DFT (PBE) gives a neutral Pb-on-Pd antisite (5-fold site) in PbPd2As2 (P4/nmm) (30-atom cell, from the pure elements) a formation energy of 1.51 eV. PET-MAD-S 1.6+D3(BJ) (machine-learned potential) gives a neutral Mo-on-W antisite in WMoP2Cl2 (P3m1) (under +2.25% of biaxial strain in the (0001) plane, 24-atom cell, from the pure elements) a formation energy of -0.37 eV. rSCAN predicts that a neutral boron interstitial ($\mathrm{B_{i}}$) in Ga$_2$BAs$_3$ (P3m1) (24-atom supercell, elemental reference states) (remark: doubtful: it includes the strain energy of another functional's geometry) has a formation energy of 2.30 eV. PET-MAD-S 1.6 (machine-learned potential) gives a neutral antimony antisite on the phosphorus site ($\mathrm{Sb_{P}}$) in ordered In$_{0.75}$Ga$_{0.25}$P$_{0.25}$Sb$_{0.75}$ (Pmm2) (32-atom supercell, elemental reference states) a formation energy of -0.03 eV.